First-principles data

1. IrRu₄Co in Amm2, No. 38: r2SCAN meta-GGA states at the Fermi level per eV per atom of its element (Co 3d) 0.99, states at the Fermi level per eV per atom of its element (Ru 4d) 0.78, states at the Fermi level per eV per atom of its element (Ir 5d) 0.62
2. NaCl-type terbium monosulfide: r2SCAN meta-GGA states at the Fermi level per eV per atom of its element (Tb 5d) 0.70, states at the Fermi level per eV per atom of its element (S 3p) 0.078
3. Al₂FeB₂ in P4/mbm, No. 127: r2SCAN meta-GGA states at the Fermi level per eV per atom of its element (Fe 3d) 0.77, states at the Fermi level per eV per atom of its element (Al 3p) 0.040, states at the Fermi level per eV per atom of its element (B 2p) 0.25
4. MoZrB₂ in Amm2, No. 38: r2SCAN meta-GGA states at the Fermi level per eV per atom of its element (Zr 4d) 0.20, states at the Fermi level per eV per atom of its element (Mo 4d) 0.30, states at the Fermi level per eV per atom of its element (B 2p) 0.035